Simulation summary

crystal, symmetry, system, method, result
Hg2ZnS3, "Imm2, #44", -, r2SCAN, density 6.60 g/cm3; energy relative to the most stable decomposition products 33 meV per atom; cohesive energy of the solid 2.32 eV/atom
Na2Zn16Al, "R3m, #160", -, r2SCAN, magnetic moment per atom 0.00 Bohr magnetons per atom
Ca2CdAs2, "Cmc2_1, #36", temperature: 300, HSE06+D3, "maximum directional lattice thermal conductivity κ_lat at T = 300 K (BTE with HSE06 force constants) 2.29 W m-1 K-1; direction-averaged LTC in the isotopically pure limit at 300 K (phonon BTE at the HSE06 level) 1.68 W m-1 K-1; τ_4ph⁻¹/τ_tot⁻¹ for heat-carrying phonons at T = 300 K (HSE06, Boltzmann equation) 14.0 %; Λ at κ_cum/κ_L = 0.5 (HSE06 phonon BTE, 300 K) 29.6 nm; lattice thermal conductivity along the a axis at 300 K from the Boltzmann transport equation with HSE06 2.29 W m-1 K-1; κ_lat along the b axis at 300 K from the phonon Boltzmann equation in HSE06 1.36 W m-1 K-1"
AlB2-type MnB2, P6/mmm, (10-11) surface, r2SCAN, specific surface energy 1.74 J/m^2
BiSc3S6, "P2_1/m, #11", -, "a photodiode's simulation (drift-diffusion, with HSE06's gap and AMSET on r2SCAN's bands)", PD bandwidth 5.86 GHz; η × f_3dB 5.85 GHz; saturation photocurrent density 3065.9 A/cm²
G-type lanthanum disilicate, -, -, r2SCAN, magnetic moment per atom 0.00 Bohr magnetons per atom
Y6N5, "C2/m, #12", -, "phonons alone in r2SCAN, at 300 K", "electron mean free path λ at 300 K (r2SCAN, with any SOC correction) 11.4 nm; electron-phonon resistivity ρ_e-ph at T = 300 K 27.84 μΩ cm"
Ba5CdAl5, "P-6m2, #187", -, r2SCAN, calculated E_g 0.00 eV